Calculated properties

Compound; Symmetry; Functional; Formation energy [eV atom⁻¹]
rhombohedral Ge4 Se3 Te1; R3m, no. 160; r²SCAN+rVV10; -0.13
tetragonal Cd5 Ge2 N10 Sn3; I-4, no. 82; DFT-r2SCAN; 0.04
NiSb2O6; P42/mnm; r²SCAN+U; -1.62
rhombohedral C16 Mg7 O48 Os1 Zn8; R-3, no. 148; DFT-r2SCAN; -1.79